We ran r²SCAN on MnPt6Al in P4/mmm and found that its spectral width of the hyperbolic regime is 0.00 eV and its avg. Im ε_inter for λ from 800 to 2500 nm is 34. When Ta5RuPt4 in #123 is calculated with r²SCAN, the spectral width of the hyperbolic regime is 0.00 eV and the avg. Im ε_inter for λ from 800 to 2500 nm is 43. We ran r²SCAN on Sc6P3SeS2 in C2/m and found that its spectral width of the hyperbolic regime is 0.00 eV and its avg. Im ε_inter for λ from 800 to 2500 nm is 3.7. We ran r²SCAN on NiPt2Ag in #160 and found that its spectral width of the hyperbolic regime is 0.00 eV and its avg. Im ε_inter for λ from 800 to 2500 nm is 33.